{"formula": "NiSi on Si(111), with segregated Ag", "xc": "r²SCAN with HSE06 band edges", "remark": "this method failed its lab check", "electron barrier [eV]": 0.55, "hole barrier [eV]": 0.57}
{"formula": "interfacial carbon impurity on silicon lattice sites, NiSi(001) on Si(001)", "case": "areal density 1.12 × 10¹⁴ cm⁻²", "xc": "HSE06 hybrid DFT", "remark": "another sort of site lies lower; an idealized interface; the same calculation in r2SCAN failed its lab check", "electron barrier [eV]": 0.85, "hole barrier [eV]": 0.30}
{"formula": "Ag2F(01-11) (P-3m1)/MgF2(110) (P42/mnm) Schottky contact", "xc": "r²SCAN+rVV10 with HSE06 band edges", "remark": "this method failed a lab check: a barrier's change between two metals on one substrate", "electron barrier [eV]": 4.41, "hole barrier [eV]": 5.22}
{"formula": "PtPb4/3C-SiC(100) Schottky junction", "xc": "r²SCAN with HSE06 band edges", "remark": "this method failed its lab check", "electron barrier [eV]": 0.49, "hole barrier [eV]": 1.73}
{"formula": "Hf on GaN(0001)", "xc": "r²SCAN with HSE06 band edges", "remark": "this method failed its lab check", "electron barrier [eV]": 2.26, "hole barrier [eV]": 0.89}
{"formula": "V2C on F-terminated diamond(110)", "xc": "r²SCAN with HSE06 band edges", "remark": "this method failed its lab check", "electron barrier [eV]": 3.17, "hole barrier [eV]": 2.13}
{"formula": "Ta(110) (Im-3m)/HfSiO4(110) (I41/amd) Schottky contact", "xc": "r²SCAN+rVV10 with HSE06 band edges", "remark": "this method failed a lab check: a barrier's change between two metals on one substrate", "electron barrier [eV]": 1.99, "hole barrier [eV]": 5.30}
{"formula": "ML WS2/Hf(0001)", "xc": "r²SCAN+rVV10 with HSE06 band edges", "remark": "this method failed a lab check: a barrier's change between two contacts, against spectra", "electron barrier [eV]": 0.838, "hole barrier [eV]": 1.229}
{"formula": "TiAl2/AlP(001) Schottky junction", "xc": "r²SCAN with HSE06 band edges", "remark": "this method failed its lab check", "electron barrier [eV]": 0.51, "hole barrier [eV]": 1.75}
{"formula": "MoRh3 on Ge(111)", "xc": "r²SCAN with HSE06 band edges", "remark": "this method failed its lab check", "electron barrier [eV]": 0.63, "hole barrier [eV]": 0.02}
{"formula": "BaSi6/AlN(000-1) Schottky junction", "xc": "r²SCAN with HSE06 band edges", "remark": "this method failed its lab check", "electron barrier [eV]": 1.49, "hole barrier [eV]": 4.12}
{"formula": "BeCu on β-Ga2O3(001)", "xc": "r²SCAN with HSE06 band edges", "remark": "this method failed its lab check", "electron barrier [eV]": -0.13, "hole barrier [eV]": 4.32}
{"formula": "Pt(110) (Fm-3m)/VFeSb(110) (F-43m) Schottky contact", "xc": "r²SCAN+rVV10 with HSE06 band edges", "remark": "this method failed a lab check: a barrier's change between two metals on one substrate", "electron barrier [eV]": 0.88, "hole barrier [eV]": 0.56}
{"formula": "HfGa2/AlN(000-1) Schottky junction", "xc": "r²SCAN with HSE06 band edges", "remark": "this method failed its lab check", "electron barrier [eV]": 2.44, "hole barrier [eV]": 3.17}
{"formula": "YC2/GaN(0001) Schottky junction", "xc": "r²SCAN with HSE06 band edges", "remark": "this method failed its lab check", "electron barrier [eV]": 0.42, "hole barrier [eV]": 2.74}
{"formula": "Pd3Sn(100) (Pm-3m)/SnF4(001) (I4/mmm) Schottky contact", "xc": "r²SCAN+rVV10 with HSE06 band edges", "remark": "this method failed a lab check: a barrier's change between two metals on one substrate", "electron barrier [eV]": 0.00, "hole barrier [eV]": 5.54}
{"formula": "type-A CoSi2(111)/Si(111) interface with As substituted for Si", "case": "areal density 1.95 × 10¹⁴ cm⁻²", "xc": "r2SCAN meta-GGA", "remark": "an idealized interface; this method failed its lab check", "electron barrier [eV]": 0.12, "hole barrier [eV]": 0.65}
{"formula": "NbPd3(001) (I4/mmm)/Na2S5(011) (Pnma) Schottky contact", "xc": "r²SCAN+rVV10 with HSE06 band edges", "remark": "this method failed a lab check: a barrier's change between two metals on one substrate", "electron barrier [eV]": 1.83, "hole barrier [eV]": 0.95}
{"formula": "In/GaP(100) Schottky junction", "measured": "In on GaP: Schottky barrier for holes 1.04 eV ((110) face, laterally homogeneous, image-force corrected, I/V)", "xc": "r²SCAN with HSE06 band edges", "remark": "this method failed a lab check: a barrier's change between two contacts on one III–V crystal; this method failed a lab check: a barrier's change between two nitrides or other such compounds on Si or Ge", "electron barrier [eV]": 1.48, "hole barrier [eV]": 0.76}
{"formula": "TiAl3/c-BN(001) Schottky junction", "xc": "r²SCAN with HSE06 band edges", "remark": "this method failed its lab check", "electron barrier [eV]": 3.41, "hole barrier [eV]": 2.37}
{"formula": "NdS(100) (Fm-3m)/GeSe(001) (Pnma) Schottky contact", "xc": "r²SCAN+rVV10 with HSE06 band edges", "remark": "this method failed a lab check: a barrier's change between two metals on one substrate; 4f levels left out", "electron barrier [eV]": 0.72, "hole barrier [eV]": 0.62}
{"formula": "MoSi2(001) (I4/mmm)/HfO2(010) (Pbca) Schottky contact", "xc": "r²SCAN+rVV10 with HSE06 band edges", "remark": "this method failed a lab check: a barrier's change between two metals on one substrate", "electron barrier [eV]": 0.86, "hole barrier [eV]": 5.15}
{"formula": "Ru(0001) on SrMoO4(001) (scheelite structure)", "xc": "r²SCAN+rVV10 with HSE06 band edges", "electron barrier [eV]": 1.16}
{"formula": "Mo(110) deposited on CdF2(111) (fluorite structure)", "xc": "r²SCAN+rVV10 with HSE06 band edges", "electron barrier [eV]": 0.17}
{"formula": "Nb5Se4(100) (I4/m)/GeTe(110) (Fm-3m) Schottky contact", "xc": "r²SCAN+rVV10 with HSE06 band edges", "remark": "this method failed a lab check: a barrier's change between two metals on one substrate", "electron barrier [eV]": 0.02, "hole barrier [eV]": 0.26}
{"formula": "Ti5Si4(100) (P41212)/TaON(11-1) (P21/c) Schottky contact", "xc": "r²SCAN+rVV10 with HSE06 band edges", "remark": "this method failed a lab check: a barrier's change between two metals on one substrate", "electron barrier [eV]": 0.61, "hole barrier [eV]": 2.47}
{"formula": "Ir(111) (Fm-3m)/B4C(010) (Cm) Schottky contact", "xc": "r²SCAN+rVV10 with HSE06 band edges", "remark": "this method failed a lab check: a barrier's change between two metals on one substrate", "electron barrier [eV]": 2.28, "hole barrier [eV]": 1.50}
{"formula": "YSi2(10-10) (P6/mmm)/ZnSnP2(100) (I-42d) Schottky contact", "xc": "r²SCAN+rVV10 with HSE06 band edges", "remark": "this method failed a lab check: a barrier's change between two metals on one substrate", "electron barrier [eV]": 0.78, "hole barrier [eV]": 0.93}
{"formula": "In(110) (I4/mmm)/LuVO4(110) (I41/amd) Schottky contact", "xc": "r²SCAN+rVV10 with HSE06 band edges", "remark": "this method failed a lab check: a barrier's change between two metals on one substrate", "electron barrier [eV]": 0.44, "hole barrier [eV]": 3.98}
{"formula": "a-Ta0.7Y0.3O1.6N0.4/GaN gate stack", "xc": "r²SCAN with hybrid band edges", "remark": "a learned potential made the glass; this method failed a lab check: barrier for electrons", "electron barrier [eV]": 0.981}
{"formula": "Ag(111) deposited on ZrO2-ended BaZrO3(001) (cubic perovskite structure)", "xc": "r²SCAN+rVV10 with HSE06 band edges", "electron barrier [eV]": 1.80}
{"formula": "CuPd(110) deposited on In2O3(11−20) (corundum structure)", "xc": "r²SCAN+rVV10 with HSE06 band edges", "electron barrier [eV]": -0.13}